We ran the RPA on the rivals' mixture (on r2SCAN's orbitals) on TiMoB [Cmcm] and found that its energy above the rivals' mixture by the RPA is -5 meV per atom.

We ran the RPA on the rivals' mixture (on r2SCAN's orbitals) on the molybdenum boride Mo3B2 [P4/mbm, #127] and found that its energy above the rivals' mixture by the RPA is 15 meV per atom.

When the rhodium gallium arsenide Rh5Ga2As [Pbam, #55] is calculated with the RPA on the rivals' mixture (on r2SCAN's orbitals), the energy above the rivals' mixture by the RPA is -7 meV per atom.

When the nickel zirconium nitride NiZr2N2 [I4/mmm, #139] is calculated with the RPA on the rivals' mixture (on r2SCAN's orbitals), the energy above the rivals' mixture by the RPA is 18 meV per atom.